DFT results

Within DFT-r2SCAN, ilmenite-type KSbO3 is found to have a maximum polar LO phonon wavenumber of 671 1/cm.
SrPt(PO4)2 [#12] was studied in DFT-r2SCAN, where its maximum polar LO phonon wavenumber equals 1192 1/cm.
CaZn2As2 [#164] was studied in DFT-r2SCAN, where its maximum polar LO phonon wavenumber equals 249 1/cm.
MgSb4Te7 [P-3m1] was studied in r²SCAN and r²SCAN+rVV10, where its maximum polar LO phonon wavenumber equals 241 1/cm.
Within r²SCAN and r²SCAN+rVV10, Na2ZnSn2S6 [#43] is found to have a maximum polar LO phonon wavenumber of 396 1/cm.
Within DFT-r2SCAN, K2Ca4USi4O16 [P-1] is found to have a maximum polar LO phonon wavenumber of 1099 1/cm.
Within DFT-r2SCAN, Cu6SnWSe8 [#216] is found to have a maximum polar LO phonon wavenumber of 288 1/cm.
Within r²SCAN+U and HSE06, K2Co(H2P2O7)2·2H2O [#2] is found to have a maximum polar LO phonon wavenumber of 3452 1/cm.
orthorhombic La2Ti2O7 [#36] was studied in DFT-r2SCAN, where its maximum polar LO phonon wavenumber equals 833 1/cm.
Ca(AsF6)2 [I-42d] was studied in DFT-r2SCAN, where its maximum polar LO phonon wavenumber equals 773 1/cm.
Within r²SCAN and r²SCAN+rVV10, CsP7 [#57] is found to have a maximum polar LO phonon wavenumber of 487 1/cm.
ordered Sr0.5Ca0.5S [#129] was studied in r²SCAN and r²SCAN+rVV10, where its maximum polar LO phonon wavenumber equals 344 1/cm.